First-principles data

Mg4InSb (#166), Ge-for-Sb substitution (Ge(Sb)), on 1 of 4 sublattice sites / DFT-PBEsol / mean density of states in a window of roughly ±0.4 eV centred on EF: 0.231 states/eV per atom
MnFe5 (#164) / AM05 / mean density of states in a window of roughly ±0.4 eV centred on EF: 1.146 states/eV per atom / spin polarization near EF: 45.64 % / largest on-site spin moment: 2.119 μB
Sn3Ge2Si (#156), As-for-Si substitution (As(Si)), on 1 of 4 sublattice sites / DFT-PBE / mean density of states in a window of roughly ±0.4 eV centred on EF: 0.198 states/eV per atom
Co3RhAg2Cu2 (#1) / DFT (LDA) / mean density of states in a window of roughly ±0.4 eV centred on EF: 1.036 states/eV per atom / spin polarization near EF: -51.67 % / largest on-site spin moment: 1.586 μB
RuB2 (#59) / DFT-PBEsol / mean density of states in a window of roughly ±0.4 eV centred on EF: 0.257 states/eV per atom
ordered GaP0.25As0.25Sb0.5 (#1), neutral Sb vacancy (V(Sb)) (site 2 of 2), calculated in a cell of 32 atoms / DFT-r2SCAN / mean density of states in a window of roughly ±0.4 eV centred on EF: 0.100 states/eV per atom
ReBiO4 (#63), neutral C at an interstitial site (C(i)), calculated in a cell of 24 atoms / DFT (LDA) (remark: doubtful: the average over energy may be far from the value at the Fermi level itself, and can even change the other way) / mean density of states in a window of roughly ±0.4 eV centred on EF: 0.154 states/eV per atom
Al6N5P (P3m1), neutral P-on-N antisite (site 1 of 5), 36-atom cell / DFT-PBEsol (remark: doubtful) / mean density of states in a window of roughly ±0.4 eV centred on EF: 0.101 states/eV per atom